Computed values

* single Cu adatom at an A step (with a square microfacet) of Os(0001): transition-state theory on RPBE with r2SCAN+rVV10's prefactor (remark: the same calculation in r2SCAN+rVV10 missed its lab check on barriers; only a scale, as the barrier is under 3 kT) rate per path of hopping on the terrace (250 °C) 1.3e+11 s⁻¹, rate per path of hopping on the terrace (400 °C) 2.5e+11 s⁻¹